Computed values

## beta-Si3N4 in P63/m, vanadium (V, which isn't a vacancy) on Si's site
DD-RSH-CAM results
remark: this method missed its lab check on levels
free-to-bound emission linewidth at room temperature (electron capture in charge state 0): 0.76 eV

## MoSi2 (molybdenum silicide) in I4/mmm, C11b lattice, shear plane (110), shear direction [1-11], 4 GPa isotropic pressure maintained, all other σ_ij relaxed, σ and ε taken from the pressurized state
r2SCAN results
shortest Si–Si bond length at peak stress among bonds present in the unstrained crystal: 2.5 Å
largest separation of initially neighboring silicon atoms at the highest stress reached: 2.96 Å
d_min(Mo–Si) at peak stress (neighbor pairs of the unstrained lattice): 2.52 Å
maximum Mo–Si bond length at peak stress (bonds as defined in the unstrained crystal): 2.91 Å

## InGaZnO4 (amorphous), Zn atom (bonded to 4 O at 1.90 to 2.14 Å), pristine, quenched model 2
r²SCAN with semicore states results
remark: such values missed their lab check; a learned potential made the glass
⁶⁷Zn quadrupolar coupling constant C_Q: -25.6 MHz

## C in Fd-3m, Be on C's site, net spin 1 μB at charge -1 and 0 μB at charge -2
HSE06 results
remark: such values missed their lab check
free-to-bound emission linewidth at 0 K (electron capture in charge state -1): 0.49 eV
luminescence band width at 0 K for capture of a hole by the defect with charge -2: 0.44 eV

## Nb interstitial in a-Ti37Al27C36, relaxed from the largest voids, site-averaged
PBEsol on r²SCAN geometries results
remark: the same calculation in r2SCAN missed its lab check; a learned potential made the glass; other atoms move most in some hops; single hops understate the barrier to diffusion
lowest barrier for a single hop: 1.26 eV
solution energy at the easiest hop's saddle against bulk Nb: 1.12 eV

## a-SiO2 with a surface OH coverage of 4.1 per nm², tetrakis(dimethylamido)hafnium adsorbed on a full inhibitor layer of 2,2,6,6-tetramethyl-3,5-heptanedione (enol) (bound by Hthd + OH* → C11H19O2* + H2O; 1.4 per nm²), supercell area of 1.45 nm²
transition-state theory on HSE06-D3(BJ)//r²SCAN+rVV10 results
remark: not checked against measurements; one patch of a glass that a learned potential made; the reference layer relaxed to a lower form; the slab has a lower form; with estimated vibrations
Arrhenius E_des for intact molecular desorption at 250 °C: 0.78 eV
log10 k_des (k_des in s⁻¹) for desorption of the intact molecule at 150 °C: 9.7
log10 k_des (k_des in s⁻¹) for desorption of the intact molecule at 250 °C: 11.5
log10 k_des (k_des in s⁻¹) for desorption of the intact molecule at 350 °C: 12.7

## Ga2O3 (amorphous), O atom (bonded to 3 Ga; 3.62 Å from the defect) at an O vacancy holding one H (charge -1; as H on metal; the missing O was bonded to 4 Ga; nearest metals Ga at 1.2 Å, Ga at 1.5 Å, Ga at 3.2 Å, Ga at 3.4 Å and Ga at 3.4 Å)
r2SCAN results
remark: such values missed their lab check; a learned potential made the glass; metals trap two of the electrons, and in HSE06 such forms are almost never as stable as charge +1
¹⁷O NMR quadrupolar coupling parameter C_Q: 4.33 MHz
asymmetry parameter η of the electric field gradient tensor: 0.43

## gaseous SnH2Ph, name: dihydrido(phenyl)tin
CCSD(T)//ωB97X-D3(BJ) results
remark: not checked against measurements
ionization energy without geometry relaxation: 7.51 eV
adiabatic IE: 6.78 eV
vertical electron affinity (VEA): 1.43 eV
adiabatic electron affinity E_ea: 2.04 eV
VDE (anion): 2.52 eV

## a-Ga-Zn-O (cation ratio Ga:Zn = 1:2), Zn atom (bonded to 4 O; 3.27 Å from the defect) at an O vacancy holding two H (charge +2; as one H on metal and a hydroxyl; the missing O was bonded to 1 Ga and 3 Zn; nearest metals Ga at 1.9 Å, Zn at 1.9 Å, Zn at 2.1 Å, Zn at 2.8 Å and Zn at 3.3 Å)
HSE06 on r²SCAN geometries results
remark: such values missed their lab check; a learned potential made the glass
⁶⁷Zn quadrupolar coupling constant C_Q: -25.4 MHz

## wurtzite GaN, Cr_{Ga}, global-minimum configuration found for each charge state
r2SCAN results
remark: not checked against measurements
lowest principal elastic dipole moment at charge 0 (positive sign: defect expands the lattice): -1.1 eV
P_2 (q = 0), elastic dipole tensor eigenvalue with P_1 ≤ P_2 ≤ P_3 (positive for expansion): 0.4 eV
largest eigenvalue of the defect force-dipole tensor at charge 0 (positive when the defect expands the lattice): 5.2 eV

## Pca2_1 Hf0.5Zr0.5O2 (100) slab in vacuum (3 cation layers), polar c axis, alternating Hf/Zr layers, bare surfaces named for the polarization before relaxation
r²SCAN+rVV10 results
remark: not checked against measurements; the film left that phase as it relaxed, and what it became depends on the search
mean bond length in cation plane 1 from the P+ surface: 2.038 Å
mean bond length in cation plane 2 from the P+ surface: 2.078 Å
mean bond length in cation plane 3 from the P+ surface: 2.038 Å

## Mo in Im-3m, Nb_{Mo}
r2SCAN results
remark: not checked against measurements
solution energy of Nb relative to bulk Nb: -0.40 eV

## a-In-Zn-O (cation ratio In:Zn = 5:1), In atom (bonded to 5 O; 3.69 Å from the defect) at an O vacancy (charge 0; the missing O was bonded to 3 In and 1 Zn; nearest metals In at 1.8 Å, Zn at 2.4 Å, In at 2.6 Å, In at 2.7 Å and In at 3.0 Å)
r2SCAN results
remark: not checked against measurements; a learned potential made the glass; it may ionize in a larger cell; with the core hole its sign may differ
initial-state In 1s core-level binding energy shift relative to the In average in the defect-free film: 0.20 eV
defect-induced initial-state shift in the In 1s binding energy of the same atom: 0.18 eV

## rutile TiO2 with 1 Pb for Ti and 2 F for O in 8 formula units, lowest arrangement found, stress-free, space group Imm2, the ideal rutile cell's axes a ≤ b
PBEsol results
remark: not checked against measurements; undoped rutile TiO2 comes out much too soft; includes local shifts around the defects
mean polar off-centring of titanium along the a axis: 0.017 Å
average polar shift of Ti in the b direction: 0.017 Å
polar displacement parallel to c averaged over titanium sites: 0.000 Å
ionic polarization P_ion (nominal charges): 4.7 μC cm⁻²

## InCl3 adsorbed on bare C54-TiSi2(001), coverage 0.64 per nm², intact
r²SCAN+rVV10 results
remark: partly dissociated, with a bond stretched by over 18%; the thin slab distorts; the surface is metastable, as it has a lower form; at best metastable, as a reacted form is lower in r2SCAN+rVV10
d_min(In_ads-Ti_surf): 3.30 Å
d_min(In_ads-Si_surf): 2.72 Å
d_min(Cl_ads-Ti_surf): 2.34 Å
largest In-Cl bond length change upon adsorption: 0.596 Å

## wz-Al0.67Sc0.33N with Ge and compensating vacancies on 6.25% and 2.08% of the cation lattice sites, respectively, zero stress, single Al28Sc16Ge3N48 SQS, lowest-energy unconstrained switching path found, 48 f.u. reversed
r2SCAN results
remark: not checked against measurements
ferroelectric switching energy barrier: 63.7 meV per formula unit

## a-InGaZnO (In:Ga:Zn = 1:2:1), O vacancy holding one H (charge 0; as H on metal; the missing O was bonded to 1 In, 2 Ga and 1 Zn; nearest metals Ga at 1.7 Å, In at 1.8 Å, Ga at 2.1 Å, Zn at 2.6 Å and Zn at 3.6 Å)
LAK on r²SCAN geometries results
remark: not checked against measurements; a learned potential made the glass; this form is never the stable one in HSE06
overall ESR hyperfine broadening from In, Ga and H nuclei (standard deviation σ): 146.9 mT
rms width of the whole ESR spectrum from In, Ga and H hyperfine coupling with the dominant nucleus omitted: 59.5 mT
participation ratio P of the spin distribution (~170-atom cell, whole cell = 1): 0.050

## one Ni-for-Si substitution 1.5 Å deep in CoSi2(111) with Si termination
r²SCAN+rVV10 on rescaled rev-vdW-DF2 geometries results
remark: the same calculation in rev-vdW-DF2 missed its lab check on pure metals; the thin clean slab is slightly more stable with its upper planes slid
E_sub (Ni replacing Si, vs. solid Si and FM solid Ni): 1.02 eV
energy of segregation from the corresponding site 6.1 Å deep to this site (negative if favorable): 0.12 eV

## antipolar orthorhombic (Pbca) HfO2 with Al on 6.25% of the cation sites, Y on 6.25% of the cation sites and compensating vacancies on 3.12% of the O sites, stress-free, one quasi-random Hf28Al2Y2O62 cell
r²SCAN+rVV10 results
remark: not checked against measurements
smallest of the three pseudocubic lattice parameters: 5.012 Å
middle pseudocubic lattice parameter: 5.049 Å
longest cell edge in the pseudocubic setting: 5.200 Å

## B1 MgO, N_{O}, charge 0, spin 1/2, about D3d symmetry, nucleus: O with 6 Mg at 2.10 Å, 5.94 Å from the atom with the most spin, mean of 6 alike
r²SCAN on HSE06 geometries results
e²qQ/h for ¹⁷O: -0.06 MHz
atomic spin population (Voronoi partitioning): 0.002 electrons

## hydrogen at the Σ9 (114)[1-10] symmetric tilt grain boundary in fcc rhodium, area per solute atom of 1.23 nm²
r2SCAN results
remark: not checked against measurements; the host has moments that may be an artifact; the fracture surfaces are metastable
ΔE_seg,FS from interstitial bulk Rh, minimum-energy site on either fracture surface, negative if bound: -0.94 eV

## Si(100)-(2×1), with one F on each dimer atom, etch step (*Si)SiF3 + *Si-F → *Si + *Si + SiF4(g) (SiF4 leaving, with a neighbour's F; once the site has reacted with 2 F2), 1.18 nm² cell
transition-state theory on rev-vdW-DF2//r²SCAN+rVV10 results
remark: r2SCAN+rVV10 missed its lab check on barriers
log10[k(25 °C)/s⁻¹] for crossing the barrier: -8.8
log10[k(250 °C)/s⁻¹] for crossing the barrier: 0.8
log10[k(600 °C)/s⁻¹] for crossing the barrier: 5.9

## a single Mo adatom on W(110) under 3% of biaxial compression
r²SCAN+rVV10 results
remark: not checked against measurements
activation energy for adatom hopping along the easiest direction: 0.791 eV

## gas-phase bond fission of CrOF4 yielding CrF4 + O
PBE0-D3(BJ)//ωB97X-D3(BJ) results
remark: not checked against measurements; the double hybrid and the other functionals disagree
bond dissociation energy at 0 K: 1.31 eV